zinc selenide (ZnSe), $\mathrm{Li_{Zn}}$–$\mathrm{V_{Zn}}$, in the q = -1 charge state
functional: r2SCAN
Bader charge of one Se atom 1.7 Å from the defect center: -0.44 e
average partial charge from Bader analysis of 2 selenium atoms 3.0 Å away from the defect center: -0.76 e
average partial charge from Bader analysis of 2 selenium atoms 3.2 Å away from the defect center: -0.92 e
average partial charge from Bader analysis of 2 zinc atoms 3.4 Å away from the defect center: 0.79 e
Bader charge of one Se atom 3.5 Å from the defect center: -0.38 e
Bader charge of one Se atom 4.2 Å from the defect center: -0.91 e

platinum (Pt) in Fm$\bar{3}$m, substitutional Se on the Pt site at the maximum of the generalized stacking fault energy (GSFE) curve for 1/6[11$\bar{2}$] slip on the (111) plane
functional: r2SCAN
Bader charge on Se at the site closest to the fault plane: 0.25 e
nearest-neighbor distance of Se on the site nearest the fault plane: 2.49 angstrom
selenium Bader net charge away from the fault (bulk-like site): 0.27 e
shortest interatomic distance to Se at a site far from the fault: 2.488 angstrom
ΔV$_{rel}$ at a site remote from the fault plane: 3.7 Å3